crystal & symmetry & method & result \\
\hline
germanium dioxide & Pa-3 & a photodiode's simulation (drift-diffusion, with HSE06's gap and AMSET on r2SCAN's bands) & bandwidth-efficiency product 0.00 GHz \\
zinc-blende gallium phosphide & F-43m & a photodiode's simulation (drift-diffusion, with HSE06's gap and carriers and r2SCAN+rVV10's spectrum) & bandwidth-efficiency product 0.00 GHz \\
copper tungsten selenide & I-42m & a photodiode's simulation (drift-diffusion, with HSE06's gap and carriers and r2SCAN+rVV10's spectrum) & bandwidth-efficiency product 0.00 GHz \\
Zn3MoN4 & Pmn21 & a photodiode's simulation (drift-diffusion, with HSE06's gap and AMSET on r2SCAN's bands) & bandwidth-efficiency product 0.00 GHz; quantum efficiency at a wavelength of 670 nm 0.00 % \\
Sr$_3$SbN & P6$_3$/mmc & a photodiode's simulation (drift-diffusion, with HSE06's gap and carriers and r2SCAN+rVV10's spectrum) & bandwidth-efficiency product 0.00 GHz; quantum efficiency at a wavelength of 980 nm 0.00 % \\
Cd$_2$Ge$_3$O$_8$ & C2/m & a photodiode's simulation (drift-diffusion, with HSE06's gap and AMSET on r2SCAN's bands) & bandwidth-efficiency product 0.00 GHz; quantum efficiency at a wavelength of 355 nm 0.00 % \\